| crystal | symmetry | system | functional | relative coherence contribution to the lattice thermal conductivity at 300 K (BTE, r2SCAN, one element's mass changed) [%] | 4-phonon to total scattering rate ratio τ_4ph⁻¹/τ_tot⁻¹ for heat-carrying modes with one element's mass rescaled (phonon BTE, r2SCAN, 300 K) [%] | phonon MFP at 50% κL accumulation at 300 K from the r2SCAN BTE with the atomic mass of one element modified [nm] | κL along a at 300 K (BTE, r2SCAN, one element's mass modified) [W/m·K] | κL along b at 300 K (r2SCAN, phonon BTE, modified mass for one element) [W/m·K] | c-axis lattice thermal conductivity at 300 K from the Boltzmann transport equation in r2SCAN with the atomic mass of one element altered [W/m·K] |
|---|---|---|---|---|---|---|---|---|---|
| Cu1 Ga1 Hg2 S4 | I-42m, #121 | temperature: 300, mass of: Ga, mass: 114.8 | Boltzmann equation in r²SCAN, with Ga's mass set to 114.8 | 12.00 | 34.0 | 7.0 | 1.49 | 1.49 | 0.73 |